Simulation summary

formula	symmetry	theory	result	measured
Cs2WS4	Pnma	HSE06	calculated min. direct gap 3.00 eV	-
LaCoO$_{3}$	C2/c	HSE06	calculated min. direct gap 2.61 eV; ρ 7.21 g cm⁻³; E$_{hull}$ (compound itself excluded from the hull) 2 meV/atom	LaCoO3 (R-3c): density = 7280 kg/m³, or 7.28 g/cm³ (298 K, from lattice constants); LaCoO3 (perovskite, R-3c): band gap = 0.8 eV (approximate value)
SrLu$_{2}$Te$_{4}$	Pnma	HSE06	calculated min. direct gap 1.48 eV	-
LiSi3P3	Pbam	HSE06	calculated min. direct gap 2.01 eV	-
CuScSe$_{2}$	I$\bar{4}$2d	HSE06	calculated min. direct gap 2.33 eV; calculated SOC-corrected band gap 2.08 eV	-
Al$_{2}$SeS$_{2}$	Cc	HSE06	calculated min. direct gap 3.24 eV	-
Ga$_{2}$Si$_{2}$O$_{7}$	P2$_{1}$/c	HSE06	calculated min. direct gap 5.84 eV; calculated SOC-corrected band gap 5.81 eV; ρ 4.207 g cm⁻³; E$_{hull}$ (compound itself excluded from the hull) 41 meV/atom	-
rutile-type ZnF$_{2}$	-	HSE06	calculated min. direct gap 6.18 eV	band gap = 7.0 eV